1. monoclinic HfO2 in P21/c, Ir interstitial (Ir_{i}), charge +1, atom: Ir with 4 O at 2.05 to 2.06 Å and 2 Hf at 2.54 Å, part of the defect: HSE06 ΔSCF on r2SCAN geometries (remark: such values missed their lab check, which had only other elements; the frozen core may make Ir's shifts too large) Ir 4f core-level binding energy shift relative to substitutional Ir on the Hf site in charge state -1 -1.14 eV